Q: What does DFT (PBE) give for Ga2FeMnF10 (C2/m, no. 12) ((001) biaxial strain, ε = +1.5%)?
A: The volume is 13.6 Å³/atom.

Task: estimate the r2SCAN meta-GGA result for ordered Sc0.5In0.5N (P3m1, no. 156) ((0001) biaxial strain, ε = -2%).
Answer: energy relative to the unstrained cell 8.680 meV/atom and mean in-plane stress, positive in tension -4.799 GPa